compound & space group & functional & vibrational free energy at 50 K [meV/atom] & vibrational free energy at 100 K [meV/atom] & vibrational free energy at 200 K [meV/atom] & vibrational free energy at 298 K [meV/atom] & vibrational free energy at 600 K [meV/atom] & vibrational free energy at 1000 K [meV/atom] \\
\hline
orthorhombic Ba5SeS4 & Immm & r2SCAN+rVV10 & 22 & 17 & -8 & -45 & -200 & -467 \\
wurtzite-stannite Cu2HgGeS4 & Pmn21 & DFT (r2SCAN) & 35 & 30 & 10 & -20 & -153 & -390 \\
CoGa2O4 & Imma & r2SCAN+U & 69 & 68 & 61 & 47 & -32 & -192 \\
triclinic Sc4Zr3O12 & P-1 & DFT (r2SCAN) & 68 & 67 & 60 & 45 & -35 & -197 \\
orthorhombic TaOF3 & Cmcm & r2SCAN+rVV10 & 60 & 57 & 45 & 25 & -75 & -263 \\
D019 Mn3Ga & - & DFT (r2SCAN) & 31 & 28 & 10 & -18 & -149 & -381 \\
monoclinic YS2 & C2/m & DFT (r2SCAN) & 39 & 37 & 22 & -3 & -120 & -334 \\
CsZn4As3 & P4/mmm & DFT (r2SCAN) & 21 & 14 & -13 & -52 & -215 & -490 \\
orthorhombic Na2SiO3 & Cmc21 & DFT (r2SCAN) & 76 & 74 & 66 & 50 & -32 & -195 \\
monoclinic As2O3 & P21 & r2SCAN+rVV10 & 66 & 63 & 50 & 30 & -67 & -250 \\
baddeleyite-type NbON & - & DFT (r2SCAN) & 78 & 77 & 72 & 60 & -11 & -159 \\
monoclinic YFeF5 & C2/c & r2SCAN+U & 46 & 43 & 29 & 6 & -106 & -312 \\
CsICl2 & R-3m & r2SCAN+rVV10 & 18 & 9 & -24 & -67 & -246 & -543 \\
monoclinic HoMoO4Cl & C2/m & DFT (r2SCAN) & 62 & 59 & 45 & 24 & -80 & -273 \\
tetragonal NaAgF4 & I4/mcm & DFT (r2SCAN) & 47 & 45 & 30 & 7 & -105 & -311 \\
orthorhombic Ag3Sb & Pmmn & DFT (r2SCAN) & 13 & 4 & -30 & -76 & -262 & -570 \\
BiSF & Pnma & r2SCAN+rVV10 & 32 & 27 & 7 & -24 & -161 & -403 \\
HfTiO4 & P21212 & DFT (r2SCAN) & 69 & 67 & 59 & 44 & -38 & -202 \\
Ag2MgGeO4 & I-4 & DFT (r2SCAN) & 58 & 54 & 38 & 14 & -97 & -299 \\
triclinic C8H22Al2F2N2O8P2 & P-1 & r2SCAN+rVV10 & 211 & 210 & 204 & 194 & 146 & 45 \\
apatite-type Ba5(AsO4)3Cl & - & DFT (r2SCAN) & 58 & 54 & 39 & 15 & -95 & -297 \\
orthorhombic La2GaSbO7 & Imma & DFT (r2SCAN) & 61 & 59 & 49 & 32 & -60 & -237 \\
BaZr2F10 & C2/c & DFT (r2SCAN) & 49 & 46 & 31 & 7 & -104 & -310 \\
chalcopyrite BeGeP2 & - & DFT (r2SCAN) & 63 & 62 & 53 & 37 & -49 & -220 \\